Calculated properties

compound, space group, system, experiment, method, remark, result
Al2 In3 P3 Sb2, "Imm2, no. 44", +1% [100] uniaxial strain, -, HSE06, -, calculated direct band gap 1.109 eV
Cl3 Cs2 Tl1, "Immm, no. 71", using the Cs2TlBr3 cell parameters, -, HSE06, -, calculated direct band gap 5.158 eV
TlGaF6, R-3, "+3% biaxial strain in the (0001) plane, other dimensions held", -, TASK, -, calculated direct band gap 4.433 eV
C6H2B2Cl2O4, P-1, -, -, r²SCAN+D4, -, calculated direct band gap 3.810 eV
As1 Br1 Se1, "P3m1, no. 156", -, -, HSEsol, -, calculated direct band gap 1.654 eV; optical transition energy (median) 3.869 eV
Br5 Na3 Rb2, "C2/m, no. 12", -1% [001] uniaxial strain, -, HSE06, -, calculated direct band gap 5.151 eV
W3S2Se2Te2, P3m1, at 1.5 GPa, -, evGW@r²SCAN, "doubtful: the step to a band edge, which was taken from another method's bands, may not hold here", calculated direct band gap 2.125 eV
C4H6O2, "Fdd2, no. 43", -, -, HSE06+D3(BJ), -, calculated direct band gap 6.381 eV
Pb7STe6, C2/m, +1% biaxial strain in the (001) plane, -, PBEsol, -, calculated direct band gap 0.542 eV
Al1 As6 B1 Ga4, "P3m1, no. 156", biaxially strained by -2% in the (11-20) plane, -, r²SCAN0, -, calculated direct band gap 1.453 eV
Cd1 N1 O2 Ta1, "P4mm, no. 99", -, -, HISS+SOC, -, calculated direct band gap 2.733 eV
N4 S3 Se1 Sr10, "P1, no. 1", biaxially strained by -3% in the (010) plane, -, AM05, -, calculated direct band gap 0.996 eV
Cd3 Hg1 Te4, "Amm2, no. 38", -, "Cd0.75Hg0.25Te (alloy, F-43m): optical gap = 1.15 eV (film, electrodeposited as x = 0.72, annealed at 300 C with Hg loss, optical absorption)", HSE06, -, calculated direct band gap 0.982 eV
Mg3 O4 Sn1, "R-3m, no. 166", -, -, HSE06, -, calculated direct band gap 1.491 eV
Tl2MgFCl3, Immm, -, -, HSE06, -, calculated direct band gap 3.594 eV
Ca1 P2 Sr1 Zn1, "Cmc21, no. 36", biaxially strained by -2% in the (001) plane, -, PBEsol0, -, calculated direct band gap 2.409 eV
O6 Pb2 Sn1 Zr1, "Pmm2, no. 25", -, -, DD-RSH-CAM, -, calculated direct band gap 4.611 eV
C56H62Sn2, "P-1, no. 2", -, -, HSE06+D3(BJ), -, calculated direct band gap 1.845 eV
Cs2KHTe2O8, C2/m, -, -, HSE06, -, calculated direct band gap 4.846 eV
N3 Sr3 V1, "Cmcm, no. 63", -, -, HSE06, -, calculated direct band gap 2.233 eV
Pb2SnZnS4, Pm, -, -, r²SCANh, -, calculated direct band gap 2.557 eV; optical transition energy (median) 5.366 eV
Pb1 Se2 Sn1, "P-1, no. 2", -, -, HSE06, -, calculated direct band gap 1.126 eV
BiCN2F, Cmcm, -, -, vdW-DF3-opt1, -, calculated direct band gap 1.448 eV
Cu2 H4 Rb1 Tl1, "F-43m, no. 216", -, -, HSE06, -, calculated direct band gap 2.383 eV